Simulation summary

MnBi₂Te₄ in R-3m, 2D form, 1 layer; vdW-DF-cx; maximum site-projected spin moment: 4.327 μ_B
B2 AlRh, platinum on the rhodium site, 25% Pt; DFT-r2SCAN; N(E) within ~0.4 eV of EF: 0.422 states/eV per atom